DFT results

## Sr2TiMnO6 (P4/mmm)
DFT-PBE results
remark: not the ground state; doubtful
density of electronic states g(E) within roughly 0.2 eV on either side of the Fermi level: 0.090 states/eV per atom
spin polarisation near the Fermi level: 57.54 %

## Co3Fe (Pm-3m)
WC results
density of electronic states g(E) within roughly 0.2 eV on either side of the Fermi level: 1.131 states/eV per atom
average Fermi velocity: 3.115 10⁵ m/s
spin polarisation near the Fermi level: -47.97 %
highest spin magnetic moment among all atomic sites: 2.546 Bohr magnetons

## Cu3Se2 (P4mm)
WC results
density of electronic states g(E) within roughly 0.2 eV on either side of the Fermi level: 0.496 states/eV per atom

## TiSSe (P-3m1), at 2 GPa
rev-vdW-DF2 results
density of electronic states g(E) within roughly 0.2 eV on either side of the Fermi level: 0.278 states/eV per atom
G_H: 37.00 GPa
VRH-averaged elastic modulus E: 90.72 GPa
C11: 140.7 GPa
C12: 32.13 GPa
C13: 22.98 GPa